{"compound": "reaction H₂O₂ + Al(OH)₂(AsH₂)(H₂O) → H₂O + Al(OH)₂(OAsH₂)(H₂O) in aqueous solution", "system": "pure water as a continuum only, non-dissociated solutes at 1 mol/L", "method": "DLPNO-CCSD(T)/CBS//B3LYP-D4 plus ωB97M-V/SMD solvation", "remark": "checked against only a few measurements", "ΔG at 25 °C [kJ mol⁻¹]": -399.8}